First-principles data

Task: estimate the r2SCAN result for HfGeO4 (space group No. 141).
Answer: energy of formation -2.81 eV per atom

Q: What does HSEsol give for type-I clathrate Ge19Sb4I4?
A: The energy of formation is -0.10 eV per atom.